{"formula": "C17H13F3O2S", "sg": "P-1, no. 2", "xc": "r²SCAN+rVV10", "average Bader volume per C atom [Å³]": 10.2, "average Bader volume per H atom [Å³]": 6.3, "average Bader volume per O atom [Å³]": 17.8, "average Bader volume per S atom [Å³]": 24.1, "average Bader volume per F atom [Å³]": 15.4}
{"formula": "Hf2MnGa3", "sg": "P6_3/mmc, no. 194", "xc": "r2SCAN meta-GGA", "average Bader volume per Hf atom [Å³]": 16.5, "average Bader volume per Mn atom [Å³]": 14.5, "average Bader volume per Ga atom [Å³]": 17.1}
{"formula": "SrZn2Al6", "sg": "P4/mmm, no. 123", "xc": "r2SCAN meta-GGA", "average Bader volume per Sr atom [Å³]": 18.6, "average Bader volume per Zn atom [Å³]": 23.3, "average Bader volume per Al atom [Å³]": 16.8}
{"formula": "Ta4WC5", "sg": "R-3m, no. 166", "xc": "r2SCAN meta-GGA", "average Bader volume per Ta atom [Å³]": 10.6, "average Bader volume per W atom [Å³]": 11.3, "average Bader volume per C atom [Å³]": 11.1}
{"formula": "Cs4KLiGa2F12", "sg": "R-3m, no. 166", "xc": "r2SCAN meta-GGA", "average Bader volume per Cs atom [Å³]": 33.9, "average Bader volume per K atom [Å³]": 17.9, "average Bader volume per Li atom [Å³]": 2.9, "average Bader volume per Ga atom [Å³]": 6.5, "average Bader volume per F atom [Å³]": 15.2}
{"formula": "Tl4Y3ScS8", "sg": "R-3m, no. 166", "xc": "r²SCAN+rVV10", "average Bader volume per Tl atom [Å³]": 28.9, "average Bader volume per Y atom [Å³]": 14.3, "average Bader volume per Sc atom [Å³]": 10.5, "average Bader volume per S atom [Å³]": 29.0}
{"formula": "Y4Se2S", "sg": "R-3m, no. 166", "xc": "r²SCAN+rVV10", "average Bader volume per Y atom [Å³]": 21.2, "average Bader volume per Se atom [Å³]": 30.7, "average Bader volume per S atom [Å³]": 26.7}
{"formula": "Ti2Mn3Ru", "sg": "P6_3/mmc, no. 194", "xc": "r2SCAN meta-GGA", "average Bader volume per Ti atom [Å³]": 11.0, "average Bader volume per Mn atom [Å³]": 14.0, "average Bader volume per Ru atom [Å³]": 20.9}
{"formula": "Ti2PdAl3", "sg": "P63/mmc", "xc": "r2SCAN meta-GGA", "average Bader volume per Ti atom [Å³]": 12.8, "average Bader volume per Pd atom [Å³]": 28.9, "average Bader volume per Al atom [Å³]": 13.3}
{"formula": "CsBePaSe4", "sg": "P2_1/m, no. 11", "xc": "r²SCAN+rVV10", "average Bader volume per Cs atom [Å³]": 37.6, "average Bader volume per Be atom [Å³]": 2.3, "average Bader volume per Pa atom [Å³]": 20.0, "average Bader volume per Se atom [Å³]": 33.4}
{"formula": "RbBe4P3", "sg": "P4/mmm, no. 123", "xc": "r2SCAN meta-GGA", "average Bader volume per Rb atom [Å³]": 25.2, "average Bader volume per Be atom [Å³]": 2.2, "average Bader volume per P atom [Å³]": 32.1}
{"formula": "CrI2·2H2O", "sg": "C2/m, no. 12", "xc": "r²SCAN+U+rVV10", "average Bader volume per Cr atom [Å³]": 12.4, "average Bader volume per O atom [Å³]": 18.2, "average Bader volume per H atom [Å³]": 2.4, "average Bader volume per I atom [Å³]": 47.0}
{"formula": "CsNiPS4", "sg": "I4/mcm, no. 140", "xc": "r²SCAN+rVV10", "average Bader volume per Cs atom [Å³]": 37.7, "average Bader volume per Ni atom [Å³]": 16.7, "average Bader volume per P atom [Å³]": 10.7, "average Bader volume per S atom [Å³]": 32.2}
{"formula": "Sr2MgIn7", "sg": "P-4m2, no. 115", "xc": "r2SCAN meta-GGA", "average Bader volume per Sr atom [Å³]": 22.6, "average Bader volume per Mg atom [Å³]": 9.3, "average Bader volume per In atom [Å³]": 32.9}
{"formula": "Mn3FeRh12", "sg": "P4/mmm", "xc": "r2SCAN meta-GGA", "average Bader volume per Mn atom [Å³]": 9.8, "average Bader volume per Fe atom [Å³]": 9.8, "average Bader volume per Rh atom [Å³]": 14.9}
{"formula": "Sc3Ag4Si4", "sg": "Immm", "xc": "r2SCAN meta-GGA", "average Bader volume per Sc atom [Å³]": 12.0, "average Bader volume per Ag atom [Å³]": 19.3, "average Bader volume per Si atom [Å³]": 20.1}